InGaSiF$_{6}$ (P3m1) by DFT (r2SCAN) → Ga NQCC (absolute value) 4.08 MHz, maximum gallium nuclear quadrupole resonance (NQR) frequency 2.04 MHz, principal EFG component V$_{zz}$ at the Si site 0.25 ×10²¹ V/m², EFG asymmetry parameter η at the Si site 0.00
CePaAsN$_{2}$ (I4mm) by DFT (r2SCAN) → N NQCC (absolute value) 0.355 MHz, maximum nitrogen nuclear quadrupole resonance (NQR) frequency 0.291 MHz
Sr$_{2}$Pd$_{3}$Ag (R$\bar{3}$m) by DFT (r2SCAN) → Pd NQCC (absolute value) 185 MHz, maximum palladium nuclear quadrupole resonance (NQR) frequency 54.8 MHz, principal EFG component V$_{zz}$ at the Ag site -13.9 ×10²¹ V/m², EFG asymmetry parameter η at the Ag site 0.00
ZrPdZn (Cmcm) by DFT (r2SCAN) → Pd NQCC (absolute value) 94.0 MHz, maximum palladium nuclear quadrupole resonance (NQR) frequency 27.3 MHz, principal EFG component V$_{zz}$ at the Zn site 5.16 ×10²¹ V/m², EFG asymmetry parameter η at the Zn site 0.47, Zn NQCC (absolute value) 15.2 MHz, maximum zinc nuclear quadrupole resonance (NQR) frequency 4.40 MHz